Calculations on ZrWNb<sub>2</sub>N<sub>4</sub> in #156 with PBEsol yield an electrical resistivity at 300 K of 75.3 μΩ-cm.
Calculations on Ti3C2N in P-3m1 (+2.4% uniaxial strain along [1-100]) with HSE06 yield a calculated E<sub>g</sub> of 0.00 eV.
With r2SCAN+SOC, we obtain for Sc<sub>6</sub>Os<sub>3</sub>RuAu<sub>2</sub> in #107 a N(E) within ~0.4 eV of E<sub>F</sub> of 0.412 states/eV per atom and an E<sub>mix</sub> (ref. Sc<sub>3</sub>Ru<sub>2</sub>Au and Sc<sub>3</sub>Os<sub>2</sub>Au, both P4/mmm) of -1.663 meV/atom.
Calculations on SrCaLi2P2 in P-3m1 with r²SCAN yield an atomic volume of 20.6 A^3/atom.